First-principles data

When one Bi atom on free-standing monolayer 1T-ZrS2 with one S vacancy in the upper face (where it lands from above) is calculated with r²SCAN+rVV10, the Bader charge of Bi is -0.40 e, the Hirshfeld moment on Bi is 0.52 Bohr magnetons, the net magnetic moment (spin) is 1 Bohr magnetons and the minimum Bi–Zr separation is 3.06 Å.
We ran r²SCAN+rVV10 on one Bi atom on suspended single-layer 1H-WS2 with a vacancy cluster of one W plus three nearest-neighbour S atoms, cut from the top face (initial adsorption site, atom arriving from below) and found that its Bader charge of Bi is 0.52 e, its Hirshfeld moment on Bi is 0.06 Bohr magnetons, its net magnetic moment (spin) is 1 Bohr magnetons and its minimum Bi–W separation is 2.85 Å.
We ran r²SCAN (VASP) on P-site Bi at the (111) ISF in AlP [F-43m] (charge state 0) and found that its Bader charge of Bi at the site nearest the fault plane is -1.8 e, its distance from Bi on the site closest to the fault plane to its nearest Al neighbor is 2.621 Å, its off-center displacement of Bi at the site closest to the fault plane is 0.01 Å, its Bader charge on Bi in the bulk-like region far from the fault is -1.8 e, its shortest Bi–Al bond length far from the fault is 2.615 Å and its off-center displacement of Bi far from the fault is 0.00 Å.
We ran r²SCAN on Bi substituting for Cu at an extrinsic stacking fault (ESF) on (111) in Cu [Fm-3m] and found that its Bader charge of Bi at the site nearest the fault plane is 0.14 e, its d_min(Bi–X) at the site nearest the fault plane, X = any neighboring atom is 2.643 Å, its Bader charge on Bi in the bulk-like region far from the fault is 0.14 e, its distance between Bi and its closest neighboring atom, far from the fault is 2.644 Å and its relaxation volume Ω_rel in the bulk-like region distant from the fault is 16.4 Å^3.
When Bi_i in amorphous Si3N4 (charge state 0, ground-state site in each structural model, averaged over models) is calculated with r²SCAN (remark: a learned potential made the glass; the guest binds to a flaw of the glass in some cells; charge or spin leaves the guest in some cells), the Bader charge of Bi is 0.88 e and the net magnetic moment (spin) is 1 Bohr magnetons.
We ran r²SCAN (VASP) on bismuth occupying the silicon site at a single Shockley fault with (3,1) stacking on the (0001) plane of SiC [P6_3mc] (4H stacking, Zhdanov indices ordered towards the Si face, total charge +1 e) and found that its Bader charge of Bi at the site nearest the fault plane is 1.3 e, its distance from Bi on the site closest to the fault plane to its nearest C neighbor is 2.136 Å, its off-center displacement of Bi at the site closest to the fault plane is 0.00 Å, its Bader charge on Bi in the bulk-like region far from the fault is 1.3 e, its shortest Bi–C bond length far from the fault is 2.139 Å and its off-center displacement of Bi far from the fault is 0.00 Å.
We ran r²SCAN+rVV10 on Bi/h-BN free-standing monolayer with a pentagon-heptagon grain boundary, tilt angle 21.8°, homoelemental N-N bonds (one Bi atom) (initial adsorption site, atom arriving from below) and found that its Bader charge of Bi is 1.06 e, its Hirshfeld moment on Bi is 0.83 Bohr magnetons, its net magnetic moment (spin) is 1 Bohr magnetons and its minimum Bi–N separation is 2.12 Å.
We ran r²SCAN+rVV10 on one Bi atom on free-standing monolayer 1H-MoS2 with two neighbouring S vacancies in the upper face (where it lands from above) and found that its Bader charge of Bi is 0.29 e, its Hirshfeld moment on Bi is 0.18 Bohr magnetons, its net magnetic moment (spin) is 1 Bohr magnetons and its minimum Bi–Mo separation is 2.81 Å.